a mean-field microkinetic model on RPBE//rev-vdW-DF2 (worse than guessing on published processes) run on Pt(PF₃)₄–purge–SiH₄–purge sequence for thermal ALD of PtSi on the Si-terminated PtSi(011) substrate (lattice constants b < a < c), doses: 10 Pa for 2 s then 100 Pa for 10 s, with 5 s purges (remark: this model missed its lab check; growth from the precursor alone may be false; its growth probably isn't truly self-limited; saturation is unsure, as dense layers rebuild the surface; no growth of PtSi; that may be false, as this functional puts deposition too far uphill) finished: net per-cycle Pt growth at 100 °C = 0.00 atoms/nm², net per-cycle Si growth at 100 °C = 0.00 atoms/nm², net per-cycle Pt growth at 200 °C = 0.00 atoms/nm², net per-cycle Si growth at 200 °C = 0.00 atoms/nm², net per-cycle Pt growth at 300 °C = 0.00 atoms/nm², net per-cycle Si growth at 300 °C = 0.00 atoms/nm²